Calculated properties

r2SCAN+rVV10 gives the etch step (*Si)(*SiH)2SiF + HF(g) + H2O(g) → (*SiH)2SiF2 + *SiH + H2O(g) (HF breaking the Si-Si back bond, with H2O as the proton's relay) on H-covered Si(110) with one adatom bound to each topmost Si (simulation cell of 1.25 nm²) (remark: its k-points omit Γ, so the gap may be too wide) a vacuum-aligned HOMO level of the starting slab of -5.45 eV, a vacuum-aligned LUMO level of the starting slab of -3.37 eV, a slab HOMO energy vs. vacuum after reaction, with any gas-phase product removed of -5.69 eV and a vacuum-referenced energy of the slab's lowest unoccupied state after reaction and desorption of any volatile product of -3.58 eV.

r2SCAN+rVV10 predicts that the etch step (*O)3Si(OH) + HF(g) + NH3(g) → (*O)2SiF(OH) + *OH + NH3(g) (HF breaking the Si-O back bond, with NH3 as the proton's relay) on α-quartz SiO2(10-10) with 7.6 vicinal silanols per nm² (simulation cell of 1.31 nm²) has a vacuum-aligned HOMO level of the starting slab of -8.50 eV, a vacuum-aligned LUMO level of the starting slab of -2.06 eV, a slab HOMO energy vs. vacuum after reaction, with any gas-phase product removed of -8.19 eV and a vacuum-referenced energy of the slab's lowest unoccupied state after reaction and desorption of any volatile product of -1.92 eV.

r2SCAN+rVV10 predicts that a full inhibitor layer of butanethiol (bound by BuSH → C4H9S* + H*, opening a bond of the surface) on amorphous Si3N4 with 4.3 F and 4.3 NH per nm² (1.16 nm² cell, 1.7 molecules per nm²) (remark: one patch of a glass that a learned potential made; sensitive to the site; the slab has a lower form; this layer may not form) has a highest occupied level of the slab relative to vacuum of -5.64 eV and a conduction-band edge of the slab with respect to the vacuum level of -1.24 eV.

r2SCAN+rVV10 gives the etch step (*Ge)2GeBr2 → the surface without it + GeBr2(g) (GeBr2 leaving; once the site has reacted with 1 Br2) on Ge(100)(2×1) with two Br atoms per dimer (one on each Ge) (simulation cell of 1.28 nm²) (remark: includes the strain of a crowded layer; its k-points omit Γ, so the gap may be too wide) a vacuum-aligned HOMO level of the starting slab of -5.97 eV, a vacuum-aligned LUMO level of the starting slab of -4.90 eV, a slab HOMO energy vs. vacuum after reaction, with any gas-phase product removed of -6.14 eV and a vacuum-referenced energy of the slab's lowest unoccupied state after reaction and desorption of any volatile product of -5.73 eV.